## alpha-gallium nitride, Nb-on-Ga substitution (NbGa)
DFT-r2SCAN results
remark: the spin is unsure
number of unpaired electrons in the +2 charge state: 0.0
number of unpaired electrons in the +1 charge state: 1
number of unpaired electrons in the 0 charge state: 2
Nb local moment for q = +1 (PAW sphere): 0.72 μ_B
Nb local moment for q = 0 (PAW sphere): 1.39 μ_B

## β-Ga2O3 in C2/m, interstitial Si
DFT-r2SCAN results
remark: a lower state may be missing
number of unpaired electrons in the +4 charge state: 0.0
number of unpaired electrons in the +3 charge state: 1
number of unpaired electrons in the +2 charge state: 0.0

## HZO in P2₁, Si-on-Hf substitution (SiHf), an ordered alloy
DFT-r2SCAN results
number of unpaired electrons in the 0 charge state: 0.0
number of unpaired electrons in the -1 charge state: 1
number of unpaired electrons in the -2 charge state: 0.0
Si local moment for q = -1 (PAW sphere): 0.34 μ_B

## w-aluminum nitride, Ag-on-Al substitution (AgAl)
DFT-r2SCAN results
remark: the spin is unsure
number of unpaired electrons in the +1 charge state: 3
number of unpaired electrons in the 0 charge state: 2
number of unpaired electrons in the -1 charge state: 1
number of unpaired electrons in the -2 charge state: 0.0
Ag local moment for q = +1 (PAW sphere): 0.57 μ_B
Ag local moment for q = 0 (PAW sphere): 0.45 μ_B

## beta-silicon nitride, In-on-Si substitution (InSi)
DFT-r2SCAN results
number of unpaired electrons in the 0 charge state: 1
number of unpaired electrons in the -1 charge state: 0.0
number of unpaired electrons in the -3 charge state: 0.0

## tetragonal BTO in P4mm, Ga-on-Ba substitution (GaBa)
DFT-r2SCAN results
remark: the perfect host is probably unstable at 0 K
number of unpaired electrons in the +1 charge state: 0.0
number of unpaired electrons in the 0 charge state: 1
number of unpaired electrons in the -1 charge state: 0.0

## sinoite (disilicon dinitride oxide), Rh-on-Si substitution (RhSi)
DFT-r2SCAN results
remark: the spin is unsure
number of unpaired electrons in the +1 charge state: 0.0
number of unpaired electrons in the 0 charge state: 1
number of unpaired electrons in the -3 charge state: 2
number of unpaired electrons in the -4 charge state: 1
Rh local moment for q = 0 (PAW sphere): 0.58 μ_B
Rh local moment for q = -3 (PAW sphere): 1.26 μ_B

## trigonal tellurium in P3₁21, interstitial Al atom (Alᵢ)
r2SCAN+rVV10 results
remark: the spin is unsure; a lower state may be missing
number of unpaired electrons in the +3 charge state: 0.0
number of unpaired electrons in the +1 charge state: 0.0
number of unpaired electrons in the 0 charge state: 1
Al local moment for q = 0 (PAW sphere): 0.02 μ_B

## zincite (zinc oxide), interstitial Cu atom (Cuᵢ)
DFT-r2SCAN results
remark: the spin is unsure; a lower state may be missing
number of unpaired electrons in the +2 charge state: 1
number of unpaired electrons in the +1 charge state: 0.0
Cu local moment for q = +2 (PAW sphere): 0.49 μ_B

## CuAu-I GaAlAs₂, Ti-on-Ga substitution (TiGa), an ordered alloy
DFT-r2SCAN results
remark: the spin is unsure
number of unpaired electrons in the +1 charge state: 0.0
number of unpaired electrons in the 0 charge state: 1
number of unpaired electrons in the -1 charge state: 2
Ti local moment for q = 0 (PAW sphere): 0.86 μ_B
Ti local moment for q = -1 (PAW sphere): 1.46 μ_B

## t-hafnia, Nb-on-Hf substitution (NbHf)
DFT-r2SCAN results
remark: the spin is unsure
number of unpaired electrons in the +1 charge state: 0.0
number of unpaired electrons in the 0 charge state: 1
number of unpaired electrons in the -1 charge state: 2
Nb local moment for q = 0 (PAW sphere): 0.78 μ_B
Nb local moment for q = -1 (PAW sphere): 1.53 μ_B

## 2H-MoS2 in P63/mmc, interstitial Fe
r2SCAN+rVV10 results
remark: a lower state may be missing
number of unpaired electrons in the +2 charge state: 4
number of unpaired electrons in the +1 charge state: 3
number of unpaired electrons in the 0 charge state: 2
number of unpaired electrons in the -1 charge state: 1
number of unpaired electrons in the -2 charge state: 0.0
Fe local moment for q = +2 (PAW sphere): 3.36 μ_B